HfZrO4 in I-4m2 was studied in PBEsol, where its a-axis length equals 3.993 Å, its c equals 10.58 Å, its ρ equals 6.571 g/cm3, its avg. NN distance r_NN equals 2.061 Å and its separation of the closest pair of atoms equals 2.057 Å.

Within PBE+D3(BJ), a two-dimensional structure of MoSeTe in R3m (2 layers thick) is found to have a cleavage energy of 0.6 J/m2.

Within PBEsol, HfTiGe2Si2 in C2 is found to have an a-axis length of 4.994 Å, a unit-cell edge length b of 8.526 Å, a c of 5.058 Å, a ρ of 7.582 g/cm3, an avg. NN distance r_NN of 2.617 Å and an angle between the a and c axes of the conventional cell of 119.5 deg.

Within PBE, the (110) face of YInN2 in P4/mmm (9.5 Å thick film) (remark: doubtful) is found to have a density of states within about 0.2 eV of the Fermi energy of 0.053 states/eV per atom.

The (100) face of Ga3PAs2 in Imm2 (7.9 Å thick film) was studied in r2SCAN (remark: doubtful: it includes the strain energy of another functional's geometry), where its γ_surf equals 0.8 J/m2.

Within PBE, the (100) face of LaCuOTe in P4/nmm (8.4 Å thick film) is found to have an avg. NN distance r_NN of 2.419 Å, a vertical distance between the film's topmost and bottommost nuclei of 6.603 Å and a separation of the closest pair of atoms of 2.225 Å.

Within HSE06, a two-dimensional structure of SnPb2Ge3Se6 is found to have a calculated band gap E_g of 1.5 eV.

A neutral vacant nitrogen site (site 4 of 4) in alpha-Ge3N4 (germanium-rich, 28 atoms/cell) was studied in SevenNet-l3i5+D3(BJ) (machine-learned potential), where its defect formation energy equals 1.6 eV.

A two-dimensional structure of GeSb2Se2Te2 in R3m (1-layer-thick film) was studied in rev-vdW-DF2, where its calculated minimum direct band gap equals 0.796 eV.

A neutral molybdenum-on-tantalum antisite (next to 2 Mo and 6 Ta) in TaMo in R-3m (tantalum-rich, 32 atoms/cell) was studied in optB86b-vdW (remark: doubtful: it includes the strain energy of another functional's geometry), where its defect formation energy equals -0.1 eV.

A tantalum substitutional on zirconium (site 1 of 2) in Zr2GeSiO8 in I-4 (on 1 of 4 sublattice sites) was studied in PBE (remark: doubtful: it includes the strain energy of another functional's geometry), where its energy of substitution equals 3.5 eV.

A two-dimensional structure of ZrSn2S6 was studied in PBE, where its mean 2D Young's modulus equals 54.50 N/m.

Within r2SCANh, a nitrogen substitutional on oxygen in BiGaO3 in R3c (doped with 16.7% nitrogen) is found to have a calculated widest band gap in the vicinity of the Fermi level of 2.030 eV, a calculated E_LUMO − E_HOMO of 1.260 eV, a cell spin magnetic moment of 1 μ_B and a maximum local spin moment of 0.516 μ_B.

Within PBEsol, Zr3Si3N8 in R3 is found to have an elastic constant C33 of 349.1 GPa, an elastic constant C44 of 66.79 GPa, a highest zone-center phonon frequency of the computed cell of 886.4 cm-1, a Poisson's ratio from the Hill-averaged bulk and shear moduli of 0.303, an isotropic aggregate V_P of 7.306 km s⁻¹ and a speed of sound (shear waves, polycrystal) of 3.886 km s⁻¹.

Within r2SCAN, the (100) face of NbW2Mo3 in C2/m (19.0 Å thick film) is found to have a density of states within about 0.2 eV of the Fermi energy of 0.584 states/eV per atom.

Within rev-vdW-DF2, a neutral molybdenum-on-selenium antisite in WMoSeTe3 in P3m1 (24-atom supercell, referenced to the pure elements) is found to have a defect formation energy of 4.8 eV.

Within HSE03, the (111) face of cubic Li2S (16.5 Å thick film) is found to have a conduction band minimum below the vacuum level of 1.0 eV.

A nitrogen substitutional on oxygen (next to 4 Y) in LaYO3 in P-3m1 (doped with 5.56% nitrogen) was studied in PBEsol, where its a-axis length equals 3.790 Å, its c equals 11.85 Å, its mean dopant–neighbour distance over the 4 closest atoms equals 2.279 Å and its relative change in volume per atom equals 0.626 %.

WMo in Cmmm was studied in rSCAN (remark: doubtful), where its density of states within about 0.4 eV of the Fermi energy equals 0.510 states/eV per atom.

MgCdSn2O6 in R3 was studied in MACE-MPA-0 (machine-learned potential), where its elastic constant C44 equals 42.43 GPa.

SnPb2GeSe2S2 in Pm was studied in PBEsol, where its enthalpy of formation equals -0.4 eV/atom.

Within HSE06, MgZn2Te3 in P3m1 is found to have a calculated widest band gap in the vicinity of the Fermi level of 2.235 eV and a calculated E_LUMO − E_HOMO of 2.235 eV.

The (100) face of HfTiGeSi3 in C2 (6.4 Å thick film) was studied in r2SCAN, where its WF equals 4.1 eV.

Bi substituting for Ta in TaNbN2 in P-6m2 (1 in 9) was studied in r2SCAN, where its a-axis length equals 2.983 Å, its c equals 5.658 Å, its mean dopant–neighbour distance over the 6 closest atoms equals 2.425 Å and its relative change in volume per atom equals 2.568 %.

Within r2SCAN, an iron substitutional on palladium in PdNiSi2 in Pmn2_1 (on 1 of 8 sublattice sites) is found to have an energy of substitution of 0.3 eV.

Within LDA, the (111) face of L12 PtNi3 (6.3 Å thick film) is found to have a density of states within about 0.2 eV of the Fermi energy of 1.997 states/eV per atom, a spin polarization P close to the Fermi level of -71.86 % and a maximum local spin moment of 0.769 μ_B.

The (10-10) surface of delta-AuSn in P63/mmc (11.3 Å film) was studied in PBE, where its calculated band gap E_g equals 0.0 eV. As measured, bulk AuSn (B8_1, P63/mmc) has a band gap of 0 eV (a metal, no gap).

Ga2S3 in R-3c was studied in PET-OMat-S (machine-learned potential), where its isotropic shear modulus μ (Hill approximation) equals 22.80 GPa, its E_Hill equals 62.63 GPa, its elastic constant C11 equals 135.3 GPa, its elastic constant C12 equals 74.86 GPa, its elastic constant C13 equals 47.45 GPa and its elastic constant C33 equals 136.2 GPa.

Within LDA, the (11-20) face of InGaS3 in R3c (12.7 Å thick film) is found to have a conduction band minimum below the vacuum level of 5.3 eV.

A carbon substitutional on nitrogen (site 2 of 4) in Al2TaNbN4O2 in P1 (doped with 25% carbon) was studied in PW91, where its cell spin magnetic moment equals 1 μ_B and its maximum local spin moment equals 0.325 μ_B.

Within r2SCAN+rVV10, C substituting for P (next to 6 Mn and 3 Ni) in MnNiP in P-62m (1 in 9) is found to have a density of states within about 0.4 eV of the Fermi energy of 0.511 states/eV per atom, a spin polarization P close to the Fermi level of -23.74 %, a cell spin magnetic moment of 24.3 μ_B and a maximum local spin moment of 2.707 μ_B.

Within PBE, the (11-20) face of ferroelectric LiNbO3 (7.7 Å thick film) is found to have a calculated minimum direct band gap of 2.904 eV. Experimentally, bulk LiNbO3 (R3c) has a smallest direct gap of 3.8 eV (single crystal, optical absorption).